Calculated properties

Calculations on aqueous Si-Ge scission with HF2⁻ as the etching species (Si(GeH3)(OH)2-GeH3 cluster for SiGe) (6 further explicit waters, etchant at 1 mol/L, associative path) with ωB97M-V/C-PCM//B3LYP-D4 (remark: this method missed its lab check; the change with temperature is unreliable; ωB97M-V's barriers for Ge and SiGe are far above those from measured etch rates) yield a log10 of the Eyring rate per bond in s⁻¹ (80 °C, 1 mol/L of etchant) of 4.5.
Calculations on N-substituted CdTe (F-43m, 1.56% N occupancy on the Te site, 2.3×10²⁰ cm⁻³) (periodic array of neutral dopants, at the undoped r2SCAN+rVV10 lattice, no spin-orbit coupling) with TASK on r²SCAN geometries (remark: not checked against measurements) yield a number of free holes per dopant of 1.
Calculations on an O atom (bonded to 3 Ga; 3.94 Å from the defect) at interstitial H (charge -1; as a hydroxyl; nearest metals Zn at 2.3 Å, Ga at 2.5 Å, Ga at 3.1 Å, Zn at 3.4 Å and Ga at 3.4 Å) in amorphous GaZnO_x (Ga/Zn = 2/1) with r2SCAN (remark: not checked against measurements; a learned potential made the glass; metals trap two of the electrons; without the cell's charged background, about 0.2 eV higher per unit of positive charge; with the core hole its sign may differ) yield an initial-state O 1s binding-energy shift (relative to its element's mean in the defect-free film) of 0.42 eV and an initial-state O 1s binding-energy shift (relative to the same atom without the defect) of 0.00 eV.
With ωB97M-V/SMD//B3LYP-D4, we obtain for Si–O bond cleavage in Si(OH)3-OSi(OH)2F (a cluster model of SiO2) by H3PO4 in aqueous solution (3 further explicit waters, etchant at 1 mol/L, associative path) (remark: this method missed its lab check; in ωB97M-V/SMD it lies below a neighboring minimum, so is no barrier from that side) a Gibbs energy of the second transition state relative to the separated reactants (H transfer, 25 °C) of 54.1 kJ/mol.
Calculations on the bond-breaking step that turns adsorbed Ru(OH) into adsorbed RuO plus hydrogen adatom on Al/Ru-terminated RuAl(110) with rev-vdW-DF2 yield a O-H distance in the transition state (breaking bond) of 1.39 Å, a magnitude of the transition state's imaginary frequency (rigid slab) of 1288 cm-1, a net Bader charge on the adsorbate in the transition state of -0.70 e and a zero-point correction to the forward barrier of -0.15 eV.
With optB86b-vdW on r²SCAN geometries, we obtain for interstitial Ti (Ti_i) diffusion in niobium subnitride in P-31m, #162 (remark: not checked against measurements) a migration barrier (within the (001) plane) of 0.64 eV, a migration barrier (in all three dimensions) of 0.70 eV and a solution energy at the highest saddle (against bulk Ti) of 6.40 eV.
Calculations on the product complex of the gas-phase ligand exchange ZrH3F + SiH4 → ZrH4 + SiH3F (singlet) with PW6B95-D3(BJ)//ωB97X-D3(BJ) (remark: not checked against measurements) yield an enthalpy at 298 K relative to the separated reactants of 47.4 kJ/mol.
Calculations on the reaction Zr(cyclo[CCHCHCHCH])Cl3* → ZrCl3* + cyclo[CCHCHCHCH]* on Al-terminated D023-ZrAl3(110) with optB88-vdW//rev-vdW-DF2 (remark: the same calculation in rev-vdW-DF2 missed its lab check) yield an activation barrier from the adsorbed reactant of 1.39 eV.
Calculations on C substituting for Si at the coincidence interface of Pnma NiSi(010) with Ta-terminated WC-type TaN(0001) (one solute atom per 1.42 nm², matched at 5:19 surface cells, rotated by 7.4°, TaN strained by 3.5% and -3%) with PBEsol (remark: not checked against measurements; an idealized interface, with no sites tried inside the TaN; the solute relaxes over 1 Å off that site) yield a segregation energy from a substitutional site in bulk NiSi (negative if bound) (most stable site) of -2.27 eV.
With B3LYP-D4/C-PCM, we obtain for IM3 for H₂O attack on the Si-O bond of Si(OH)F2-OSiH3 (SiO2 cluster model) in aqueous solution (1 further explicit water, in pure water, associative path; at this point: adduct) a Si-O distance (bond to the leaving group) of 1.897 Å.
With HSE06, we obtain for an In vacancy near the pseudomorphic In0.5Ga0.5As/InP(001) interface (3.7 Å into the InP from interface 1, at a site bonded to 4 P) (remark: one site in one model; the defect moves or rebonds away from this site; not converged with the cell's size; this method missed its lab check) an effective correlation energy U (charge 0) of 0.01 eV, an effective correlation energy U (charge -1) of -0.25 eV and an effective correlation energy U (charge -2) of 0.01 eV.
With HSE06 on r²SCAN geometries, we obtain for an O atom (bonded to 1 In and 2 Ga at 1.80 to 2.05 Å) in amorphous InGaO_x (In/Ga = 1/2) (defect-free, quenched sample 8) (remark: such values missed their lab check; a learned potential made the glass) a quadrupole coupling C_Q of ¹⁷O of 5.67 MHz.